Calculated properties

Compound & System & Theory & Remark & Energy relative to the bulk cubic (fluorite, Fm-3m) phase and free H2O at 0 K [meV per cation] \\
\hline
a free-standing (110) film of 8 cation layers cut from cubic (fluorite, Fm-3m) CeO2 & with 1 H2O taken up on each face per 42 Å² cell & one-shot HSE06 on r2SCAN+rVV10 orbitals and geometries & not checked against measurements & 240.6 \\